First-principles data

At the r²SCAN level, CCo2PY (Cmcm) shows a maximum ρλ over the transport axes of 30.1 ×10⁻¹⁶ Ω m².

According to r²SCAN, Ag6Zn6Sn (Immm) has a maximum ρλ over the transport axes of 18.8 ×10⁻¹⁶ Ω m².

According to r²SCAN, Y2Pd3Ga4 (Cmce) has a maximum ρλ over the transport axes of 23.6 ×10⁻¹⁶ Ω m².

At the r²SCAN level, As3AuHfLa (P21/m) shows a maximum ρλ over the transport axes of 53.7 ×10⁻¹⁶ Ω m².